scalar-relativistic PBE0 run on pair of neutral Nb and Re atoms in vacuum, lowest state found, head-on (180° c.m. scattering), c.m. energies (remark: not checked against measurements) finished: internuclear separation at closest approach for E = 300 eV = 0.939 angstrom, internuclear separation at closest approach for E = 1000 eV = 0.710 angstrom, internuclear separation at closest approach for E = 3000 eV = 0.522 angstrom
scalar-relativistic CCSD(T) run on pair of neutral Mg and Xe atoms in vacuum, lowest state found, head-on (180° c.m. scattering), c.m. energies (remark: not checked against measurements) finished: internuclear separation at closest approach for E = 1000 eV = 0.540 angstrom, internuclear separation at closest approach for E = 3000 eV = 0.3608 angstrom
scalar-relativistic ωB97M-V run on pair of neutral Br and Re atoms in vacuum, lowest state found, head-on (180° c.m. scattering), c.m. energies (remark: not checked against measurements; lacks spin-orbit coupling, which matters here) finished: internuclear separation at closest approach for E = 1 eV = 1.880 angstrom, internuclear separation at closest approach for E = 3 eV = 1.804 angstrom, internuclear separation at closest approach for E = 10 eV = 1.645 angstrom, internuclear separation at closest approach for E = 30 eV = 1.434 angstrom, internuclear separation at closest approach for E = 100 eV = 1.167 angstrom
scalar-relativistic PBE0 run on pair of neutral Tc and Pb atoms in vacuum, lowest state found, head-on (180° c.m. scattering), c.m. energies (remark: not checked against measurements; lacks spin-orbit coupling, which matters here) finished: internuclear separation at closest approach for E = 1 eV = 2.054 angstrom, internuclear separation at closest approach for E = 3 eV = 1.964 angstrom, internuclear separation at closest approach for E = 10 eV = 1.785 angstrom, internuclear separation at closest approach for E = 30 eV = 1.551 angstrom, internuclear separation at closest approach for E = 100 eV = 1.257 angstrom
scalar-relativistic PBE0 run on an isolated pair of neutral Mg and Ru atoms, lowest electronic state found, head-on collision, by centre-of-mass energy (remark: not checked against measurements) finished: internuclear separation at closest approach for E = 1 eV = 1.932 angstrom, internuclear separation at closest approach for E = 3 eV = 1.760 angstrom, internuclear separation at closest approach for E = 10 eV = 1.506 angstrom, internuclear separation at closest approach for E = 30 eV = 1.250 angstrom, internuclear separation at closest approach for E = 100 eV = 0.978 angstrom, internuclear separation at closest approach for E = 300 eV = 0.731 angstrom
scalar-relativistic Hartree-Fock run on an isolated pair of neutral V and La atoms, lowest electronic state found, head-on collision, by centre-of-mass energy (remark: not checked against measurements) finished: internuclear separation at closest approach for E = 3 eV = 2.104 angstrom, internuclear separation at closest approach for E = 10 eV = 1.726 angstrom, internuclear separation at closest approach for E = 30 eV = 1.424 angstrom, internuclear separation at closest approach for E = 100 eV = 1.117 angstrom, internuclear separation at closest approach for E = 300 eV = 0.867 angstrom, internuclear separation at closest approach for E = 1000 eV = 0.614 angstrom
scalar-relativistic ωB97M-V run on pair of neutral F and Ba atoms in vacuum, lowest state found, head-on (180° c.m. scattering), c.m. energies (remark: not checked against measurements) finished: internuclear separation at closest approach for E = 1 eV = 1.527 angstrom, internuclear separation at closest approach for E = 3 eV = 1.472 angstrom, internuclear separation at closest approach for E = 10 eV = 1.344 angstrom, internuclear separation at closest approach for E = 30 eV = 1.165 angstrom, internuclear separation at closest approach for E = 100 eV = 0.942 angstrom, internuclear separation at closest approach for E = 300 eV = 0.727 angstrom
scalar-relativistic MP2 run on an isolated pair of neutral Ar and Mo atoms, lowest electronic state found, head-on collision, by centre-of-mass energy (remark: not checked against measurements) finished: internuclear separation at closest approach for E = 1 eV = 2.335 angstrom, internuclear separation at closest approach for E = 3 eV = 2.017 angstrom, internuclear separation at closest approach for E = 10 eV = 1.652 angstrom, internuclear separation at closest approach for E = 30 eV = 1.359 angstrom, internuclear separation at closest approach for E = 100 eV = 1.051 angstrom, internuclear separation at closest approach for E = 300 eV = 0.807 angstrom